compound & space group & case & theory & bulk modulus B$_{0}$ [GPa] \\
\hline
Ni6Sn2Ge & P-62m & no spin & DFT (r2SCAN) & 150 \\
orthorhombic ThMgO$_{3}$ & Pnma, orthorhombic & no spin & r²SCAN+U & 150 \\